Crystal  Space group  Theory  Result
monoclinic C3H4N4O2  P21/c  r²SCAN+rVV10  density of states effective mass for electrons 9.7 mₑ; effective density of states in the conduction band at 300 K 7.6e+20 cm^-3; CB1–CB2 separation 0.00 eV; DOS effective mass m*_DOS (holes) 21 mₑ; 300 K effective density of valence-band states N_V 2.5e+21 cm^-3; energy spacing of the two uppermost valence bands 0.00 eV
half-Heusler DyNiSb  -  r2SCAN meta-GGA  density of states effective mass for electrons 2.8 mₑ; effective density of states in the conduction band at 300 K 1.2e+20 cm^-3; CB1–CB2 separation 2.31 eV; hole effective mass m_p* 0.32 mₑ; DOS effective mass m*_DOS (holes) 1.0 mₑ; 300 K effective density of valence-band states N_V 2.5e+19 cm^-3